Computed values

| formula | case | functional | remark | result |
|---|---|---|---|---|
| reaction SiHCl* → SiH* + Cl* on Si-terminated ZrSi2(021) (axes c < a < b) | - | r2SCAN+rVV10//rev-vdW-DF2 | not checked against measurements | surface reaction energy ΔE, each adsorbate in its own cell -0.87 eV |
| reaction ZrCl(NH2)2(g) → ZrCl(NH2)(g) + NH2(g) | - | PBE0-D3(BJ)//ωB97X-D3(BJ) | not checked against measurements; a ground state's spin is unsure | bond dissociation energy D_0 4.46 eV |
| single gas-phase pair of neutral Tc and Ba atoms | lowest electronic state found, relative to the separated-atom limit | scalar-relativistic MP2 | not checked against measurements | potential energy of interaction with the atoms 0.9 Å apart 418.8 eV; potential energy of interaction with the atoms 1 Å apart 268.4 eV; potential energy of interaction with the atoms 1.1 Å apart 170.9 eV; potential energy of interaction with the atoms 1.2 Å apart 109.7 eV; potential energy of interaction with the atoms 1.3 Å apart 69.91 eV; potential energy of interaction with the atoms 1.4 Å apart 43.72 eV |
| single gas-phase pair of neutral N and Br atoms | lowest electronic state found, relative to the separated-atom limit | scalar-relativistic CCSD(T) | not checked against measurements; less sure, as one determinant describes the pair poorly | potential energy of interaction with the atoms 0.3 Å apart 2067.8 eV; potential energy of interaction with the atoms 0.35 Å apart 1414.1 eV |